Computed values

Compound	Case	Method	Remark	Ga 2p XPS binding energy shift vs. the mean over Ga atoms in the defect-free film [eV]
low-density a-InGaZnO4 (ρ = 4.75 g/cm³)	Ga atom (neighbours O at 1.81, 1.87, 1.90 and 1.93 Å; nearest metal Zn at 2.94 Å; 3.75 Å from the defect) at an O vacancy (charge +2; the missing O was bonded to 1 In and 2 Ga; nearest metals In at 2.0 Å, Ga at 2.7 Å, Ga at 3.0 Å, Ga at 3.2 Å and Ga at 3.7 Å)	HSE06 ΔSCF on r2SCAN geometries	not checked against measurements; a learned potential made the glass; includes a lasting rearrangement of the glass; without the cell's charged background, about 0.2 eV higher per unit of positive charge	0.03